Computed values

| formula | space group | functional | result |
|---|---|---|---|
| Sc2MgNi2 | Immm, #71 | r2SCAN | volume 16.9 Å³/atom |
| TlSb2Cl7 | P-1, #2 | r2SCAN+rVV10 | electrons per atom (filled shells, Tl 6s) 2.0; band centre from the valence band top (filled shells, Tl 6s) -2.93 eV; electrons per atom (filled shells, Tl 6p) 0.7; electrons per atom (filled shells, Sb 5s) 1.9; band centre from the valence band top (filled shells, Sb 5s) -7.00 eV; electrons per atom (filled shells, Sb 5p) 2.0 |
| LaNiZn2Al | Imm2, #44 | r2SCAN | colour CIELAB (L*) 78; colour CIELAB (a*) 1; colour CIELAB (b*) -2; colour CIELAB (C*) 2 |
| InBrF | C2/m, #12 | r2SCAN+rVV10 | electron mass within layers 0.53 m_e; electron density of states mass 0.86 m_e; effective density of conduction states at 300 K 2e+19 per cm³; distance to the next conduction band 1.67 eV; hole mass 1.3 m_e; hole mass within layers 2.0 m_e |
| Am2Pd3AuSi4 | P-4m2, #115 | r2SCAN | mean Bader basin volume (Am) 20.3 Å³; mean Bader basin volume (Pd) 18.4 Å³; mean Bader basin volume (Au) 21.1 Å³; mean Bader basin volume (Si) 15.3 Å³ |
| Li2TiSiO5 | P4/nmm | r2SCAN | mean electron mass 3.10 m_e |
| YPdTl | P-62m | r2SCAN | states at the Fermi level 0.75 per eV per atom |
| CsCeSnSe3 | P21/m | r2SCAN+rVV10 | mean Bader basin volume (Cs) 39.2 Å³; mean Bader basin volume (Ce) 21.4 Å³; mean Bader basin volume (Sn) 25.8 Å³; mean Bader basin volume (Se) 40.3 Å³ |
| Fe3O4F2 | C2/m | r2SCAN+U | electron density of states mass 1.1 m_e; effective density of conduction states at 300 K 3.1e+19 per cm³; distance to the next conduction band of its spin 1.27 eV; distance to the conduction bottom of the other spin 0.05 eV; hole mass 1.2 m_e; hole density of states mass 1.7 m_e |
| Cu5Te6 | C2/m, #12 | r2SCAN | calculated band gap with spin-orbit coupling 0.00 eV |
| Ba5In2Ge | I4/mcm, #140 | r2SCAN | energy of formation -0.48 eV/atom |
| PtAg3 | Pm-3m, #221 | r2SCAN | energy of formation -0.02 eV/atom |
| K3Cd2PuO6 | C2/m, #12 | r2SCAN shifted to the HSE06 gap | refractive index at long wavelengths 1.91; electronic permittivity 3.64; refractive index at 589 nm 1.95; birefringence at long wavelengths 0.081; birefringence at 589 nm 0.091; Abbe number 30 |
| NaPuW2O8 | I-4, #82 | r2SCAN | effective density of valence states at 300 K 1.9e+21 per cm³; distance to the next valence band of its spin 0.29 eV; distance to the valence top of the other spin 2.99 eV |
| Cs3Mo2Cl9 | P63/mmc | r2SCAN+U+rVV10 | electrons per atom (filled shells, Cs 5p) 6.0; band centre from the valence band top (filled shells, Cs 5p) -6.55 eV; electrons per atom (filled shells, Mo 4d) 4.6; band centre from the valence band top (filled shells, Mo 4d) -2.58 eV; electrons per atom (filled shells, Cl 3p) 5.5; band centre from the valence band top (filled shells, Cl 3p) -2.19 eV |
| V2PtC | P63/mmc, #194 | r2SCAN | interband ε2 (3 eV) 15; interband ε2 (5 eV) 12 |